Crystal  Space group  Case  Functional  Remark  Result
hexagonal close-packed Os  -  under biaxial strain of +3% in the (11-20) plane, other dimensions fixed  LDA  -  softest optical mode frequency at q = 0 (negative if unstable) 148.8 cm-1
Hf₂Se₃Te  P-3m1  25% unlike-species pairs, P-3m1 ordering  rev-vdW-DF2  doubtful: it includes the strain energy of another functional's geometry  relative energy taking the P3m1 atomic ordering with 25% unlike-species pairs as zero -0.121 meV atom⁻¹
Zn2STe  P3m1  -2.25% biaxial strain in the (11-20) plane  Stillinger-Weber (force field)  -  cell volume per atom 23.7 A^3/atom
BaSrHf2O6  Pmm2  +2% biaxial strain in the (100) plane  PBEsol  -  calculated min. direct gap 3.900 eV
HfZrC₂  P4/mmm  -  PBE  -  softest optical mode frequency at q = 0 (negative if unstable) 178.5 cm-1
Ta₂W₂Mo₃  C2/m  -  PET-OMat-S (machine-learned potential)  -  formation energy from the elements -0.09 eV/atom
Zr₂NbWC₄  C2/m  uniaxial strain ε = -1.2% along [100]  r²SCAN  -  maximum first-shell bond length around zirconium 2.328 Å; mean transverse normal strain 0.300 %
KTaO3  Pm-3m  -3% biaxial strain in the (001) plane, other dimensions held  r²SCAN  doubtful  hole effective mass mh* harmonically averaged over directions 1.404 m₀